First-principles data

PtAgRu6 (P2/m, No. 10) by PBEsol -> cell volume per atom 13.9 A^3/atom
rhombohedral LaFeO3, +2% uniaxial strain along [11-20] by MS-B86bl -> largest local magnetic moment (spin contribution) 3.892 Bohr magnetons; vs experiment: unstrained LaFeO3 (Pnma): ordered moment 4.6 μB (for Fe)
HoIn2O4Cl (P4/mmm, No. 123) by SevenNet-0 (machine-learned potential) -> elastic constant C11 193.5 GPa, elastic constant C12 77.57 GPa, elastic constant C13 33.30 GPa, elastic constant C33 93.88 GPa, elastic constant C44 -52.72 GPa
Fe5Ge (P-3m1, No. 164), -1% biaxial strain in the (11-20) plane by r2SCAN -> magnetization M 2.02 μB/atom